First-principles data

| crystal | case | method | remark | result |
|---|---|---|---|---|
| H interstitial in low-density amorphous InGaZnO$_{4}$ (5.53 g/cm³) | sample #3, 168 atoms | HSE06 (relaxed in HSE06) + transition-state theory with r²SCAN prefactors | a learned potential made the glass; the activation energy is too high, to judge by measurements; the highest saddle's energy is only estimated | log10 of the defect's diffusivity in cm²/s (charge +1, at 100 °C) -19.8; log10 of the defect's diffusivity in cm²/s (charge +1, at 200 °C) -16.2; log10 of the defect's diffusivity in cm²/s (charge +1, at 300 °C) -13.8; log10 of the defect's diffusivity in cm²/s (charge +1, at 400 °C) -12.1 |
| V_O in a-In-Ga-O (In:Ga = 2:1) | sample #5, 180 atoms | HSE06 (relaxed in HSE06) + transition-state theory with r²SCAN prefactors | a learned potential made the glass; not checked against measurements; corrected for the glass's own relaxation | log10 of the defect's diffusivity in cm²/s (charge +2, at 100 °C) -16.4; log10 of the defect's diffusivity in cm²/s (charge +2, at 200 °C) -13.4; log10 of the defect's diffusivity in cm²/s (charge +2, at 300 °C) -11.5; log10 of the defect's diffusivity in cm²/s (charge +2, at 400 °C) -10.1 |
| V_O in a-In-Ga-O (In:Ga = 1:1) | sample #8, 180 atoms | HISS + transition-state theory with r²SCAN prefactors | a learned potential made the glass; not checked against measurements | log10 of the defect's diffusivity in cm²/s (charge +2, at 100 °C) -26.1; log10 of the defect's diffusivity in cm²/s (charge +2, at 200 °C) -21.0; log10 of the defect's diffusivity in cm²/s (charge +2, at 300 °C) -17.7; log10 of the defect's diffusivity in cm²/s (charge +2, at 400 °C) -15.3 |
| H interstitial in an amorphous In-Ga mixed oxide (In:Ga = 1:2 by moles of metal) | sample #4, 180 atoms | r²SCAN + transition-state theory | a learned potential made the glass; the activation energy is too high, to judge by measurements | log10 of the defect's diffusivity in cm²/s (charge +1, at 100 °C) -21.4; log10 of the defect's diffusivity in cm²/s (charge +1, at 200 °C) -17.3; log10 of the defect's diffusivity in cm²/s (charge +1, at 300 °C) -14.6; log10 of the defect's diffusivity in cm²/s (charge +1, at 400 °C) -12.7 |